First-principles data

unimolecular rate theory on PBE0-D3(BJ) run on gaseous CH2F2, 10 Pa in 100 Pa of N2 (remark: the same calculation in ωB97M-V missed its lab check on main-group rates) finished: log10 of the total unimolecular decomposition rate constant in s⁻¹ at 100 °C, one-step channels = -34.5, log10 of the total unimolecular decomposition rate constant in s⁻¹ at 200 °C, one-step channels = -24.5, log10 of the total unimolecular decomposition rate constant in s⁻¹ at 300 °C, one-step channels = -18.1, log10 of the total unimolecular decomposition rate constant in s⁻¹ at 400 °C, one-step channels = -13.6
unimolecular rate theory on CCSD(T)//PBE0-D3(BJ) run on gaseous AlHF2, 10 Pa in 100 Pa of N2 (remark: the same calculation in ωB97M-V missed its lab check on main-group rates) finished: log10 of the total unimolecular decomposition rate constant in s⁻¹ at 100 °C, one-step channels = -32.1, log10 of the total unimolecular decomposition rate constant in s⁻¹ at 200 °C, one-step channels = -22.8, log10 of the total unimolecular decomposition rate constant in s⁻¹ at 300 °C, one-step channels = -16.8, log10 of the total unimolecular decomposition rate constant in s⁻¹ at 400 °C, one-step channels = -12.7
unimolecular rate theory on CCSD(T)//PBE0-D3(BJ) run on gaseous Zn(C2H5)Br, 10 Pa in 100 Pa of N2 (remark: the same calculation in ωB97M-V missed its lab check on main-group rates) finished: log10 of the total unimolecular decomposition rate constant in s⁻¹ at 100 °C, one-step channels = -17.3, log10 of the total unimolecular decomposition rate constant in s⁻¹ at 200 °C, one-step channels = -10.8, log10 of the total unimolecular decomposition rate constant in s⁻¹ at 300 °C, one-step channels = -6.7, log10 of the total unimolecular decomposition rate constant in s⁻¹ at 400 °C, one-step channels = -3.7, temperature for a total one-step unimolecular decomposition rate of 0.01 s⁻¹ = 475 °C
unimolecular rate theory on PBE0-D3(BJ) run on gaseous Al(N(CH3)2)2Cp, 10 Pa in 100 Pa of N2 (remark: the same calculation in ωB97M-V missed its lab check on main-group rates) finished: log10 of the total unimolecular decomposition rate constant in s⁻¹ at 100 °C, one-step channels = -11.1, log10 of the total unimolecular decomposition rate constant in s⁻¹ at 200 °C, one-step channels = -6.0, log10 of the total unimolecular decomposition rate constant in s⁻¹ at 300 °C, one-step channels = -2.6, log10 of the total unimolecular decomposition rate constant in s⁻¹ at 400 °C, one-step channels = -0.2, temperature for a total one-step unimolecular decomposition rate of 0.01 s⁻¹ = 325 °C
unimolecular rate theory on PBE0-D3(BJ) run on gaseous Al(N(CH3)2)2(CH3O), 10 Pa in 100 Pa of N2 (remark: the same calculation in ωB97M-V missed its lab check on main-group rates) finished: log10 of the total unimolecular decomposition rate constant in s⁻¹ at 100 °C, one-step channels = -11.1, log10 of the total unimolecular decomposition rate constant in s⁻¹ at 200 °C, one-step channels = -6.0, log10 of the total unimolecular decomposition rate constant in s⁻¹ at 300 °C, one-step channels = -2.7, log10 of the total unimolecular decomposition rate constant in s⁻¹ at 400 °C, one-step channels = -0.4, temperature for a total one-step unimolecular decomposition rate of 0.01 s⁻¹ = 325 °C
unimolecular rate theory on PBE0-D3(BJ) run on gaseous Al(N(CH3)2)2Cl, 10 Pa in 100 Pa of N2 (remark: the same calculation in ωB97M-V missed its lab check on main-group rates) finished: log10 of the total unimolecular decomposition rate constant in s⁻¹ at 100 °C, one-step channels = -10.4, log10 of the total unimolecular decomposition rate constant in s⁻¹ at 200 °C, one-step channels = -5.4, log10 of the total unimolecular decomposition rate constant in s⁻¹ at 300 °C, one-step channels = -2.1, log10 of the total unimolecular decomposition rate constant in s⁻¹ at 400 °C, one-step channels = 0.3, temperature for a total one-step unimolecular decomposition rate of 0.01 s⁻¹ = 305 °C
unimolecular rate theory on CCSD(T)//PBE0-D3(BJ) run on gaseous CH2CCHC(CH2)OH, 10 Pa in 100 Pa of N2 (remark: the same calculation in ωB97M-V missed its lab check on main-group rates; faster routes may be missing) finished: log10 of the total unimolecular decomposition rate constant in s⁻¹ at 100 °C, one-step channels = -29.2, log10 of the total unimolecular decomposition rate constant in s⁻¹ at 200 °C, one-step channels = -20.2, log10 of the total unimolecular decomposition rate constant in s⁻¹ at 300 °C, one-step channels = -14.2, log10 of the total unimolecular decomposition rate constant in s⁻¹ at 400 °C, one-step channels = -9.8, temperature for a total one-step unimolecular decomposition rate of 0.01 s⁻¹ = 675 °C
unimolecular rate theory on ωB97M-V//PBE0-D3(BJ) run on gaseous SiCl(CH3)3, 10 Pa in 100 Pa of N2 (remark: this method missed its lab check on main-group rates; faster routes may be missing) finished: log10 of the total unimolecular decomposition rate constant in s⁻¹ at 100 °C, one-step channels = -29.6, log10 of the total unimolecular decomposition rate constant in s⁻¹ at 200 °C, one-step channels = -20.5, log10 of the total unimolecular decomposition rate constant in s⁻¹ at 300 °C, one-step channels = -14.5, log10 of the total unimolecular decomposition rate constant in s⁻¹ at 400 °C, one-step channels = -10.3, temperature for a total one-step unimolecular decomposition rate of 0.01 s⁻¹ = 715 °C